Calculated properties

Formula; Space group; Case; Theory; Result
Aurivillius-phase strontium bismuth tantalate; #36; Pt atom occupying a Ta lattice site; r2SCAN; "platinum Bader net charge at a total defect charge of +5 2.10 e; platinum Bader net charge at a total defect charge of +4 2.12 e; platinum Bader net charge at a total defect charge of +1 2.01 e; platinum Bader net charge at a total defect charge of 0 1.87 e; platinum Bader net charge at a total defect charge of -1 1.71 e; platinum Bader net charge at a total defect charge of -3 1.03 e"
Si2CN4; Aea2; Pt on Si's site; r2SCAN; "platinum Bader net charge at a total defect charge of +2 1.37 e; platinum Bader net charge at a total defect charge of +1 1.29 e; platinum Bader net charge at a total defect charge of 0 1.21 e; platinum Bader net charge at a total defect charge of -1 1.02 e; platinum Bader net charge at a total defect charge of -2 0.71 e; platinum Bader net charge at a total defect charge of -3 0.44 e"